First-principles data

Crystal; System; Functional; Remark; Result
clean (0001) surface of ruthenium; "reaction [C5HF6O2]* + Hf(NMe2)4 → NMe2* + [C5HF6O2]Hf(NMe2)3* (Hf(NMe2)4 = tetrakis(dimethylamido)hafnium) at a full inhibitor layer of hexafluoroacetylacetone (enol) (bound by Hhfac → C5HO2F6* + ½ H2; 2.5 per nm²), slab cell with a surface area of 1.57 nm²"; optB88-vdW//r²SCAN+rVV10; "not checked against measurements; from a constrained structure, not a true saddle"; "saddle-point energy relative to the isolated reactants 1.89 eV; ETS − EIS, with the adsorbed state as initial state (IS) 2.98 eV"
amorphous Si3N4 with 4.3 NH2 and 4.3 NH per 100 Å² of surface; "reaction [C2H4S2]H* + MoCl5 → [C2H4S2]MoCl4* + HCl at a full inhibitor layer of 1,2-ethanedithiol (bound by ethanedithiol + NH2* → C2H5S2* + NH3; 3.4 per nm²), slab cell with a surface area of 1.16 nm²"; rev-vdW-DF2//r²SCAN+rVV10; "not checked against measurements; its edge-sharing tetrahedra may be unusually reactive; one patch of a glass that a learned potential made; the reference layer relaxed to a lower form; the slab has a lower form"; "saddle-point energy relative to the isolated reactants -0.27 eV; ETS − EIS, with the adsorbed state as initial state (IS) 0.73 eV; reaction energy to the adsorbed products, relative to the separated reactants -0.92 eV; reaction energy between isolated reactants and isolated products -0.53 eV"
Cu2O(100) with 5.6 bridging OH per nm² (a model of copper's native oxide); "reaction [C2H3O2]* + Ru(tmm)(CO)3 → [C2H3O2]Ru(tmm)(CO)2* + CO (Ru(tmm)(CO)3 = tricarbonyl(trimethylenemethane)ruthenium) at a full inhibitor layer of acetic acid (bound by AcOH + OH* → C2H3O2* + H2O; 5.6 per nm²), 1.43 nm² cell"; HSE06-D3(BJ)//r²SCAN+rVV10; "not checked against measurements; an unconfirmed saddle"; "saddle-point energy relative to the isolated reactants 1.28 eV; ETS − EIS, with the adsorbed state as initial state (IS) 1.72 eV"
methyl-terminated OSG (SiCOH) with Me/Si ≈ 0.33 (Si30C10O55H30 cell); reaction Si-O + HF → Si-F + H-O of one molecule with one Si-O bond, attack at the Si of one SiO4 unit, 1.62 Å bond taken as typical, leaving O shared by 2 Si with a bridging angle of 132°; r²SCAN on r²SCAN+rVV10 geometries; "barely checked against measurements; the glass is a bond-switching model; probably about 0.2 eV too low, to judge by coupled cluster on molecules; the highest of 2 saddles"; "transition-state energy relative to the gas-phase molecule and pristine glass 1.12 eV; ΔE‡ relative to the molecule's lowest minimum beside the bond 1.48 eV"
amorphous SiO2 with 4.1 OH per nm²; "reaction O-H* + HfI4 → O-HfI3* + HI at a full inhibitor layer of (dimethylamino)trimethylsilane (bound by SiMe3(NMe2) + H* → SiC3H9* + C2H7N; 2.8 per nm²), 1.45 nm² cell"; optB88-vdW//r²SCAN+rVV10; "not checked against measurements; an unconfirmed saddle; one patch of a glass that a learned potential made; the slab has a lower form"; "saddle-point energy relative to the isolated reactants 1.48 eV; ETS − EIS, with the adsorbed state as initial state (IS) 2.11 eV; change in transition-state energy due to the inhibitor (inhibited − uninhibited, most favorable site on each) 2.34 eV"
clean (110) surface of tungsten; "reaction Hf(NMe2)4 → C8H23HfN4* + H* (by C-H scission; Hf(NMe2)4 = tetrakis(dimethylamido)hafnium) at a full inhibitor layer of benzaldehyde (bound by benzaldehyde → C7H5O* + ½ H2; 2.0 per nm²), slab cell with a surface area of 1.48 nm²"; r²SCAN+rVV10; not checked against measurements; "saddle-point energy relative to the isolated reactants -0.43 eV; ETS − EIS, with the adsorbed state as initial state (IS) 0.53 eV; change in transition-state energy due to the inhibitor (inhibited − uninhibited, most favorable site on each) 3.19 eV; reaction energy to the adsorbed products, relative to the separated reactants -1.41 eV"
amorphous silicon oxyfluoride (SiOF) whose F atomic fraction is 7% (represented by Si36F8O68); reaction Si-O + NH3 → Si-NH2 + H-O of one molecule with one Si-O bond, attack at the Si of one SiO4 unit, 1.62 Å bond taken as typical, leaving O shared by 2 Si with a bridging angle of 141°; r²SCAN+rVV10; "barely checked against measurements; the glass is a bond-switching model; probably about 0.2 eV too low, to judge by coupled cluster on molecules"; "transition-state energy relative to the gas-phase molecule and pristine glass 1.45 eV; ΔE‡ relative to the molecule's lowest minimum beside the bond 1.91 eV"
amorphous HfO2 with 6.7 OH per nm²; "reaction Hf(NMe2)4 → HfC8H24N4(H)* (in which the surface's O-H bond parts, with what it took from the surface in brackets; Hf(NMe2)4 = tetrakis(dimethylamido)hafnium) at a full inhibitor layer of aniline (bound by aniline + OH* → C6H6N* + H2O; 4.2 per nm²), 1.19 nm² cell"; ωB97M-V//r²SCAN+rVV10; "not checked against measurements; one patch of a glass that a learned potential made"; "saddle-point energy relative to the isolated reactants 0.52 eV; ETS − EIS, with the adsorbed state as initial state (IS) 1.35 eV; change in transition-state energy due to the inhibitor (inhibited − uninhibited, most favorable site on each) 3.17 eV"
amorphous TiO2 surface bearing 4.1 OH groups per nm²; "reaction O-H* + MoO2Cl2 → O-MoO2Cl* + HCl at a full inhibitor layer of trimethoxy(propyl)silane (bound by Si(nPr)(OMe)3 + H* → SiC5H13O2* + CH4O; 2.0 per nm²), less one molecule per cell,, slab cell with a surface area of 1.46 nm²"; optB88-vdW//r²SCAN+rVV10; "not checked against measurements; one patch of a glass that a learned potential made"; "saddle-point energy relative to the isolated reactants -0.19 eV; ETS − EIS, with the adsorbed state as initial state (IS) 1.02 eV; change in transition-state energy due to the inhibitor (inhibited − uninhibited, most favorable site on each) 0.58 eV; reaction energy to the adsorbed products, relative to the separated reactants -0.70 eV; reaction energy between isolated reactants and isolated products -0.18 eV"
OSG network (SiCOH) of composition Si27C18O45H54 with 1.5 silicon atoms per CH3 group; reaction Si-CH3 + HBr → Si-Br + CH4 of one molecule with one Si-CH3 bond, lowest identified by screening such bonds; r²SCAN on r²SCAN+rVV10 geometries; "barely checked against measurements; the glass is a bond-switching model; probably about 0.2 eV too low, to judge by coupled cluster on molecules"; transition-state energy relative to the gas-phase molecule and pristine glass 1.47 eV
bare Cu(111); "reaction HfCp(NMe2)3 → C11H22HfN3* + H* (by C-H scission; HfCp(NMe2)3 = (cyclopentadienyl)tris(dimethylamido)hafnium) at a full inhibitor layer of CF3COOH (bound by CF3COOH → C2O2F3* + ½ H2; 6.1 per nm²), less one molecule per cell,, 1.48 nm² cell"; optB88-vdW//r²SCAN+rVV10; "not checked against measurements; an unconfirmed saddle; the inhibitors move aside, over an unknown barrier"; "saddle-point energy relative to the isolated reactants -0.34 eV; change in transition-state energy due to the inhibitor (inhibited − uninhibited, most favorable site on each) 0.19 eV"
hydrogenated amorphous silicon carbide (SiC:H) with 42% H (modelled as Si40C44H60); reaction Si-CH3 + H2O → Si-OH + CH4 of one molecule with one Si-CH3 bond, at one 1.88 Å bond picked as typical, with the attacked Si bonded to 1 H and 3 C, and the leaving C to 3 H and 1 Si at angles of 109°, 111° and 115° to the bond; PBE0-D3(BJ) on r²SCAN+rVV10 geometries; "barely checked against measurements; the glass is a bond-switching model; probably about 0.2 eV too low, to judge by coupled cluster on molecules"; "transition-state energy relative to the gas-phase molecule and pristine glass 2.41 eV; ΔE‡ relative to the molecule's lowest minimum beside the bond 2.39 eV"
amorphous Al2O3 surface bearing 7.2 OH groups per nm²; "reaction Mo(CO)6 → Mo(CO)5* + CO at a full inhibitor layer of ethanethiol (bound by EtSH + OH* → C2H5S* + H2O; 4.5 per nm²), slab cell with a surface area of 1.11 nm²"; r²SCAN+rVV10; "not checked against measurements; from a constrained structure, not a true saddle; one patch of a glass that a learned potential made; the slab has a lower form"; "saddle-point energy relative to the isolated reactants 2.37 eV; ETS − EIS, with the adsorbed state as initial state (IS) 2.85 eV"
model native oxide of Mo: a-MoO3, 4.1 OH nm⁻²; "reaction [C6H5N]H* + MoO2Cl2 → [C6H5N]MoO2Cl* + HCl at a full inhibitor layer of aniline (bound by aniline + OH* → C6H6N* + H2O; 2.7 per nm²), less one molecule per cell,, slab cell with a surface area of 1.46 nm²"; HSE06-D3(BJ)//r²SCAN+rVV10; "not checked against measurements; a structure isn't fully relaxed; from a constrained structure, not a true saddle; one patch of a glass that a learned potential made"; "saddle-point energy relative to the isolated reactants 0.52 eV; ETS − EIS, with the adsorbed state as initial state (IS) 1.65 eV"
model of the native oxide film on cobalt, wurtzite CoO(0001) with bridging OH at a surface density of 5.7 nm⁻²; "reaction C5H7O2* + H2O → Hacac + OH* at a full inhibitor layer of acetylacetone (enol) (bound by Hacac + OH* → C5H7O2* + H2O; 2.8 per nm²), slab cell with a surface area of 1.40 nm²"; rev-vdW-DF2//r²SCAN+rVV10; "r2SCAN+rVV10 missed its lab check on layers' densities and losses; a higher saddle may lie on the way; a lower path may exist; the saddle may be that of another motion; this method nearly closes the oxide's gap"; saddle-point energy relative to the isolated reactants 0.51 eV
hydrogenated amorphous SiCN with 39 atomic percent hydrogen (simulated as Si36N22C28H54); reaction Si-H + HBr → Si-Br + H2 of one molecule with one Si-H bond, attack at Si bearing 1 H, 2 N and 1 C, leaving H attached to 1 Si, at one 1.5 Å bond selected for a low-energy TS; r²SCAN+rVV10; "barely checked against measurements; the glass is a bond-switching model; probably about 0.2 eV too low, to judge by coupled cluster on molecules"; "transition-state energy relative to the gas-phase molecule and pristine glass 0.50 eV; ΔE‡ relative to the molecule's lowest minimum beside the bond 1.02 eV"
bare Mo(110); "reaction AcOH → C2H3O* + O* + H* (in which further bonds part too; AcOH = acetic acid), 1.12 nm² cell"; RPBE//r²SCAN+rVV10; r2SCAN+rVV10 missed its lab check on barriers; saddle-point energy relative to the isolated reactants 0.02 eV
amorphous Si44O66 cell representing SiOₓ at x = 1.5; reaction Si-Si + HF → Si-F + H-Si of one molecule with one Si-Si bond, at one 2.34 Å bond picked as typical, with the attacked Si bonded to 2 O and 2 Si, and the leaving Si to 4 Si at angles of 96°, 97° and 104° to the bond; rev-vdW-DF2 on r²SCAN+rVV10 geometries; "barely checked against measurements; the glass is a bond-switching model; other bonds change too; probably about 0.2 eV too low, to judge by coupled cluster on molecules"; "transition-state energy relative to the gas-phase molecule and pristine glass 1.22 eV; ΔE‡ relative to the molecule's lowest minimum beside the bond 1.22 eV"
TiN (100), bare; "reaction [C4H9S]* + Mo(cht)(CO)3 → [C4H9S]Mo(cht)(CO)2* + CO (Mo(cht)(CO)3 = tricarbonyl(cycloheptatriene)molybdenum) at a full inhibitor layer of butanethiol (bound by BuSH → C4H9S* + ½ H2; 5.6 per nm²), less one molecule per cell,, slab cell with a surface area of 1.78 nm²"; optB88-vdW//r²SCAN+rVV10; "not checked against measurements; a higher saddle may lie on the way; from a constrained structure, not a true saddle; the reference layer relaxed to a lower form; the true top may be higher"; "saddle-point energy relative to the isolated reactants 2.36 eV; ETS − EIS, with the adsorbed state as initial state (IS) 3.09 eV"
amorphous Ta2O5 surface bearing 4.7 OH groups per nm²; "reaction O-H* + Ru(EtCp)2 → O-Ru(EtCp)* + EtCpH (Ru(EtCp)2 = bis(ethylcyclopentadienyl)ruthenium) at a full inhibitor layer of bis(dimethylamino)dimethylsilane (bound by SiMe2(NMe2)2 + H* → SiC4H12N* + C2H7N; 3.1 per nm²), slab cell with a surface area of 1.27 nm²"; ωB97M-V//r²SCAN+rVV10; "not checked against measurements; from a constrained structure, not a true saddle; one patch of a glass that a learned potential made; the slab has a lower form"; "saddle-point energy relative to the isolated reactants 5.69 eV; ETS − EIS, with the adsorbed state as initial state (IS) 6.44 eV; change in transition-state energy due to the inhibitor (inhibited − uninhibited, most favorable site on each) 5.45 eV"
Si4O5N2 (amorphous); reaction Si-O + NH3 → Si-NH2 + H-O of one molecule with one Si-O bond, lowest identified by screening such bonds; PBE0-D3(BJ) on r²SCAN+rVV10 geometries; "barely checked against measurements; a learned potential made the glass; probably about 0.2 eV too low, to judge by coupled cluster on molecules"; transition-state energy relative to the gas-phase molecule and pristine glass 0.15 eV
H-free amorphous silicon oxycarbide with 9 at.% C (Si42C10O64 model); reaction Si-C + H2O → Si-OH + H-C of one molecule with one Si-C bond, at one 1.98 Å bond picked for a low product, with the attacked Si bonded to 3 O and 1 C, and the leaving C to 4 Si at angles of 108°, 108° and 120° to the bond; r²SCAN+rVV10; "barely checked against measurements; the glass is a bond-switching model; probably about 0.2 eV too low, to judge by coupled cluster on molecules; the highest of 3 saddles; a higher saddle may lie on the way"; transition-state energy relative to the gas-phase molecule and pristine glass 0.53 eV
clean (0001) surface of cobalt; "reaction Hf(NMe2)4 → Hf(NMe2)3* + NMe2* (Hf(NMe2)4 = tetrakis(dimethylamido)hafnium) at a full inhibitor layer of aniline (bound by aniline → C6H6N* + ½ H2; 2.0 per nm²), less one molecule per cell,, slab cell with a surface area of 1.47 nm²"; rev-vdW-DF2//r²SCAN+rVV10; "not checked against measurements; from a constrained structure, not a true saddle; the top may be a constrained point on the way into the layer"; saddle-point energy relative to the isolated reactants -0.96 eV
AlN(0001), with NH2 on three in four of the top Al atoms and NH3 on the rest; reaction N-H* + MoO2(acac)2 → N-MoO2(acac)* + Hacac (MoO2(acac)2 = bis(acetylacetonato)dioxomolybdenum), 1.00 nm² cell; optB88-vdW//r²SCAN+rVV10; "r2SCAN+rVV10 missed its lab check on barriers; a higher saddle may lie on the way; an unconfirmed saddle; the polar slab has an unscreened field"; saddle-point energy relative to the isolated reactants 0.73 eV